crystal  system  method  remark  frequency of the highest harmonic H mode [cm^-1]  Bader charge of the hydrogen atom [e]
H interstitial in an amorphous In-Mg mixed oxide (In:Mg = 5:1 by moles of metal)  In–H–In bridge in charge state -1, bonds of 1.81 and 1.88 Å, min. H···O separation 2.61 Å  r2SCAN  a learned potential made the glass; this method's wavenumbers just missed their lab check  1796  -0.44